Simulation summary

Crystal	Symmetry	Theory	Result
As6 Mn1 Ni1	C2/m, monoclinic	r2SCAN meta-GGA	C11 141 GPa; C12 13.9 GPa; C13 24.0 GPa; C22 151 GPa; C23 15.8 GPa; C33 129 GPa
Ca1 Cl6 Pb2	P4₂/mnm, tetragonal	r2SCAN shifted to the HSE06 gap with spin–orbit coupling	n(E ⊥ c) at 589 nm 1.97; n (E ∥ c, λ = 589 nm) 2.02
BaCr2AsO10	P-1	r2SCAN meta-GGA	C24 1.7 GPa; C25 1.8 GPa; C26 4.8 GPa; C34 8.2 GPa; C35 6.3 GPa; C36 -0.8 GPa
Cs1 Mn1 Te3 Y1	Cmcm, orthorhombic	r2SCAN+rVV10	number of electrons in occupied 5p states per Cs atom 6.0; barycentre of the filled part of the Cs 5p band referenced to the valence band edge Ev -8.32 eV; number of electrons in occupied 4d states per Y atom 1.9; number of electrons in occupied 3d states per Mn atom 5.4; barycentre of the filled part of the Mn 3d band referenced to the valence band edge Ev -2.85 eV; number of electrons in occupied 5s states per Te atom 1.8